Simulation summary

Compound; Space group; System; Functional; Remark; Result
Si(GeH₃)(OH)₂-GeH₃ + NH₄⁺/F⁻ (aqueous Si–Ge cleavage, SiGe cluster model); -; associative reaction path, 1 M etchant as a preformed complex, 3 added explicit waters; ωB97M-V/C-PCM//B3LYP-D4; "this method missed its lab check; the change with temperature is unreliable; ωB97M-V's barriers for Ge and SiGe are far above those from measured etch rates"; common logarithm of the transition-state theory (TST) rate per bond per second with 1 molar pre-associated etchant at 80 °C 6.7
bare RuAl(110); -; C atom (bonded to O, and to Ru of the surface) of intact adsorbed CO, coverage 1.00 per nm²; r2SCAN+rVV10; -; "interatomic distance between bonded C and O atoms 1.15 Å; length of the C-Ru bond to the substrate 1.87 Å; z coordinate relative to the highest non-hydrogen atom of the slab without adsorbate 2.0 Å"
bare Mo(110) versus β-Si3N4(0001) with 6.0 OH and 6.0 NH per nm²; -; "initial uptake of MoCl5 after the inhibitor pyridine (100 Pa; a layer with a one-molecule gap in each cell wherever it stays), precursor at 10 Pa"; transition-state theory on rev-vdW-DF2//r2SCAN+rVV10 (no better than guessing on published processes); "this method missed its lab check on sticking probabilities; first steps on ideal surfaces, not a film's selectivity; the slab has a lower form; this approach missed its lab check on selectivity; uptake on Mo(110) may be too high; uptake on hydroxylated Si3N4 may be too high"; "log10 of the uptake rate on Mo(110) over that on hydroxylated Si₃N₄ at 250 °C 6.5; log10 of the uptake rate on Mo(110) over that on hydroxylated Si₃N₄ at 400 °C 5.9"
pristine C54-TiSi₂(001); -; bis(cyclopentadienyl)dihydridomolybdenum adsorbed, supercell area of 1.57 nm²; optB88-vdW//r2SCAN+rVV10; "not checked against measurements; the adsorbed molecule has a nearly broken bond; the slab has a lower form"; E_ads of the molecule (negative = bound) -2.08 eV
aqueous cleavage of the Si-H bond of Si(SiH3)(NH2)(OH)-H (a cluster model of silicon with nitrogen) by water; -; pure water, 3 explicit water molecules added, via the associative pathway; B3LYP-D4/C-PCM; "this method missed its lab check; probably overstates the barrier, as another protonated group would leave first"; Gibbs free energy at 25 °C of the upper point relative to the lower point (points taken from the ωB97M-V barrier) 78.9 kJ/mol
Zn adatom on a free-standing 1T-SnS₂ monolayer containing a single top-layer S vacancy; -; -; HSE06+rVV10 on r2SCAN+rVV10 geometries; "the same calculation in r2SCAN+rVV10 missed its lab check; a lower state that displaces an atom of the sheet isn't counted"; "binding energy at the global-minimum site with respect to the free atom, positive if bound 2.01 eV; lowest-energy-site energy with respect to an adatom on the pristine monolayer -1.00 eV"
o-HfO₂; Pca2₁; complex formed by F substituting for O and a H interstitial defect, charge 0, at a 3-fold site of O, C1 symmetry, local vibrational mode: the highest of 3; r2SCAN; -; "harmonic wavenumber 1593 1/cm; ω_harm (defect H → D) 1137 1/cm"
Mo(110) (clean surface); -; "surface Mo atom (bonded to H and 10 Mo, and to C of the adsorbate; level with the adsorbate-free surface's top heavy atom) beside reacted AlEt3 (split into C4H10Al (on Mo) and C2H5 (on Mo)), coverage 0.89 × 10¹⁴ cm⁻²"; r2SCAN+rVV10; other products may be lower; "interatomic distance between bonded Mo and H atoms 2.08 Å; lower end of the Mo–Mo bond-length range 2.66 Å; maximum Mo–Mo bond length 3.16 Å; Mo(surface)-C(adsorbate) bond distance 2.40 Å"
F occupying a single Al vacancy 5.5 Å below the γ-TiAl(110) surface with Al termination; -; 4-atom reference cell for Miller indices, F off its nominal site in the optimized geometry; rev-vdW-DF2; -; "signed vertical distance of F above the clean slab's top atoms -5.54 Å; F displacement from the ideal lattice site 1.21 Å; closest fluorine–titanium contact distance 2.15 Å; Bader charge of the fluorine atom -0.86 e; max. host atom displacement 0.09 Å"
bare (0001) surface of α-Al₂O₃; -; "C atom (in C5H7O2; bonded to O and 2 C; one of 2 alike) of reacted acetylacetone (enol) (split into C5H7O2 (on Al) and H (on O)), coverage 0.73 × 10¹⁴ cm⁻²"; r2SCAN ΔSCF on r2SCAN+rVV10 geometries; "not checked against measurements; other products may be lower"; initial-state part of the C 1s shift (relative to C bonded to O and 2 C in gaseous Hacac, 1.31, 1.38 and 1.49 Å from its heavy neighbours) 0.82 eV
ZrAl₃; I4/mmm; Mg substituting for Al, 4e sublattice of Al, Strukturbericht D0_23; RPBE + defect scattering theory; not checked against measurements; direction-averaged residual resistivity per atomic percent in the dilute limit 3.07 μΩ cm per at.%
bare monoclinic ZrO2(-111); -; ligand transfer O* + Hacnac → O-H* + acnac* (acnac = 4-iminopent-2-en-2-olate), which hands acnac to a top Zr atom (originally bonded to 6 O), 1.33 nm² cell; rev-vdW-DF2//r2SCAN+rVV10; "not checked against measurements; the barrier may be largely the molecule's release from another site"; "reaction barrier with respect to the adsorbed reactant 0.42 eV; transition-state energy relative to the separated reactants -1.38 eV; transition-state energy relative to the final state, ETS − EFS 0.33 eV"
gas-phase dissociation In(vinyl) → In + C2H3; -; -; r2SCAN-D4//ωB97X-D3(BJ); not checked against measurements; BDE at 0 K 2.38 eV
the gas-phase reaction Rh(iPr-amd)(CO)2 → Rh(CO)2 + iPr-amd; -; iPr-amd: N,N'-diisopropylacetamidinato; a collision-limit estimate on ωB97M(2)//PBE0-D3(BJ); "not checked against measurements; far from the other functionals"; "log10 of the upper-bound first-order rate constant (s⁻¹) in the high-pressure limit at 200 °C -25.4; log10 of the upper-bound first-order rate constant (s⁻¹) in the high-pressure limit at 300 °C -17.3; log10 of the upper-bound first-order rate constant (s⁻¹) in the high-pressure limit at 400 °C -11.5"
bixbyite In₂O₃; -; complex formed by an O self-interstitial and an O self-interstitial, charge +1, spin 1/2, about C1 symmetry, nucleus: In with 6 O at 2.11 to 2.24 Å, 4.63 Å from the atom with the most spin; DD-PBE0 on HSE06 geometries; the isotropic part lacks core polarization; "A_iso(¹¹⁵In) -6.07 MHz; ¹¹⁵In anisotropic HF coupling A_aniso (A∥ = A_iso + 2A_aniso) 0.27 MHz"
two-atom system of uncharged Ca and Ga in free space; -; lowest-energy state found, with respect to the isolated atoms; scalar-relativistic MP2; not checked against measurements; "pair potential V(r) at r = 1.8 Å 5.758 eV; pair potential V(r) at r = 2 Å 2.856 eV; pair potential V(r) at r = 2.2 Å 1.292 eV; pair potential V(r) at r = 2.4 Å 0.534 eV; pair potential V(r) at r = 2.6 Å 0.251 eV"